compound & symmetry & functional & remark & alloy formation enthalpy from the Pm parent compounds SnPb$_5$SeTe$_5$ and SnPb$_5$SeS$_5$ [meV/atom] \\
\hline
SnPb5SeTe2S3 & Pm & AM05 & doubtful: it includes the strain energy of another functional's geometry & 49.81 \\
Pb$_5$S$_2$SeSnTe$_3$ & Pm, no. 6 & AM05 & doubtful: it includes the strain energy of another functional's geometry & 46.26 \\